Formula & Symmetry & Case & Theory & Remark & Result \\
\hline
Ag$_{4}$Al$_{3}$InSe$_{8}$ & C2, monoclinic & - & HSE06 & - & formation enthalpy -0.7 eV per atom \\
Ge$_{2}$TaZr$_{2}$ & P4/mbm, tetragonal & (101) surface plane, 9.9 Å thick & N12 & - & workfunction 3.5 eV \\
Al$_{3}$In$_{2}$N$_{6}$Sc & Cm, monoclinic & Ge-on-Al substitution (site 2 of 3), 1/9 substitution & r2SCAN & - & a-axis length 12.36 Å; unit-cell edge length b 3.292 Å; cell parameter along the c axis 7.766 Å; mean dopant-site bond length (CN = 4) 1.893 Å; relative variation of the volume per atom 0.967 % \\
Pb$_{3}$SSn$_{2}$Te$_{4}$ & Imm2, orthorhombic & - & HSE06 & - & median energy of optical transitions 2.286 eV \\
Mn2Fe5Al & I4/mmm & (100) surface, 7.7 Å film & MACE-MPA-0 (machine-learned potential) & - & surface energy 2.3 J/m2 \\
La$_{6}$O$_{12}$Zr & R$\bar{3}$, rhombohedral & neutral Zr on the La site, 38 atoms/cell & r2SCAN & - & DOS near E$_{F}$ (about ±0.4 eV) 0.952 states/eV per atom \\
Ru2Si & Pnma & Cd substituting for Ru (site 2 of 2), 1 in 16 & r2SCAN & - & a-axis length 5.339 Å; unit-cell edge length b 3.988 Å; cell parameter along the c axis 7.469 Å; mean dopant-site bond length (CN = 13) 2.777 Å; relative variation of the volume per atom 2.042 % \\
Nb$_{2}$Ta$_{2}$Ti & C2/m, monoclinic & (100) surface plane, 13.4 Å thick & SG4 & doubtful: it includes the strain energy of another functional's geometry & surface energy 3.0 J/m2 \\
L12 InPt$_{3}$ & - & Y-on-In substitution, 1/8 substitution & PBEsol & doubtful & substitution energy -2.5 eV \\
In4GaAs2Sb3 & Imm2 & (100) surface, 6.7 Å film & HSE06 & - & theoretical VBM–CBM gap 0.7 eV \\
GaAl4B3N8 & Cm & - & SOGGA11 & - & theoretical widest DOS gap near the Fermi level E$_{F}$ 4.152 eV; theoretical energy gap between occupied and unoccupied states 4.152 eV \\
Ta$_{2}$V & P4/mmm, tetragonal & - & HISS & - & atomic volume 17 Å³/atom \\
FeCo4Pd2Pt3 & Pmm2 & - & PET-OMat-S (machine-learned potential) & - & S-wave velocity of the polycrystalline material 2.568 km/s; elastic-constant Debye temperature T$_{D}$ 356.7 K \\
CdCu$_{2}$Se$_{3}$SnTe & Cm, monoclinic & - & r2SCAN+rVV10 & doubtful: it includes the strain energy of another functional's geometry & formation enthalpy -0.4 eV per atom \\
Bi$_{2}$IrO$_{6}$ & Pc, monoclinic & - & HSE06 & - & formation enthalpy -0.8 eV per atom \\
Hf2CoCuGe2 & P3m1 & (11-20) surface, 4.1 Å film & r2SCAN & - & workfunction 4.3 eV \\
AlMg$_{5}$Pd & P4/mmm, tetragonal & neutral Pd on the Al site, relative to the pure elements, supercell of 56 atoms & HSE06 & doubtful: it includes the strain energy of another functional's geometry & defect formation enthalpy ΔH$_{f}$ -1.6 eV \\
Pt2Ni8Ga & C2/m & (100) surface, 12.3 Å film & r2SCAN & - & surface energy 2.4 J/m2 \\
Ti3TaNb3C7 & R3m & Cl substituting for C (site 5 of 7), 14.3% Cl & LDA & - & DOS near E$_{F}$ (about ±0.4 eV) 0.377 states/eV per atom \\
FeO$_{4}$S & Pmn2$_{1}$, orthorhombic & (100) surface plane, 5.9 Å thick & r2SCAN & not the ground state; doubtful: the result may have an error that comes from the set-up or the analysis & highest spin moment of any atom 3.476 μ_B \\
Cd$_{4}$S$_{5}$Zn & Imm2, orthorhombic & (100) surface plane, 4.0 Å thick & HSE06 & - & theoretical lowest direct bandgap 3.230 eV \\
β′-Mg$_{9}$Si$_{5}$ & - & Mn-on-Si substitution (site 3 of 3), 1/10 substitution & TM & doubtful: it includes the strain energy of another functional's geometry & substitution energy 2.5 eV \\
LuN$_{2}$Y & P$\bar{3}$m1, trigonal & - & PBEsol & - & formation enthalpy -1.9 eV per atom \\
Ga$_{5}$InSb$_{6}$ & P$\bar{4}$m2, tetragonal & Hg-on-Ga substitution (site 3 of 3), 1/10 substitution & PBEsol & - & substitution energy 0.7 eV \\
Ag$_{12}$GaZn$_{3}$ & P4/mmm, tetragonal & neutral Zn on the Ag site (site 1 of 5), 32 atoms/cell & r2SCAN+SOC & - & DOS near E$_{F}$ (about ±0.4 eV) 0.296 states/eV per atom \\
GeI$_{2}$ & P6$_{3}$mc, hexagonal & 2D form, number of layers: 2 & r2SCAN+rVV10 & - & conduction-band effective mass 0.23 m₀ \\
Bi$_{2}$CsF$_{7}$ & Cmmm, orthorhombic & (100) surface plane, 10.9 Å thick & SevenNet-0 (machine-learned potential) & - & surface energy 0.2 J/m2 \\
AsCoTe & P2$_{1}$3, cubic & (001) surface plane, 5.9 Å thick & HISS & - & theoretical VBM–CBM gap 1.4 eV \\
Sr3NiIrO6 & R-3c & Al substituting for Ni, 1 in 4 & BEEF-vdW & doubtful: the moment doesn't fit the electron count, so bands are partly filled on this k-mesh & net spin magnetic moment per cell 6.868 μ_B; highest spin moment of any atom 1.475 μ_B \\
InNa$_{5}$S$_{4}$ & P2$_{1}$/m, monoclinic & neutral S self-interstitial, relative to the pure elements, supercell of 40 atoms & LDA & doubtful: it includes the strain energy of another functional's geometry & defect formation enthalpy ΔH$_{f}$ 0.2 eV \\
FeGeMn$_{2}$N & I4/mcm, tetragonal & - & r2SCAN & doubtful: a missing or small moment may come from starting with too little spin, or none & DOS near E$_{F}$ (about ±0.4 eV) 0.844 states/eV per atom \\
In$_{3}$La$_{2}$Zn$_{2}$ & P2$_{1}$/m, monoclinic & neutral La monovacancy (12-fold site), relative to the pure elements, supercell of 28 atoms & r2SCAN & - & defect formation enthalpy ΔH$_{f}$ 3.7 eV \\